Simulation summary

Within HSE06 + SOC, Ba4Bi2O (I4/mmm) is found to have an electron effective mass along the lightest direction of 0.14 mₑ, a largest eigenvalue of the electron effective-mass tensor of 0.82 mₑ, an electron DOS mass m_de of 0.24 mₑ, a conduction band effective density of states N_c at 300 K of 2.9e+18 cm⁻³, a m_h of 0.18 mₑ and a hole effective mass along the lightest direction of 0.12 mₑ.
BiInTe (bismuth indium telluride) (Pnma, No. 62) was studied in HSE06 + SOC, where its electron effective mass along the lightest direction equals 0.12 mₑ, its largest eigenvalue of the electron effective-mass tensor equals 0.76 mₑ, its electron DOS mass m_de equals 0.31 mₑ, its conduction band effective density of states N_c at 300 K equals 4.4e+18 cm⁻³, its m_h equals 0.44 mₑ and its hole effective mass along the lightest direction equals 0.26 mₑ.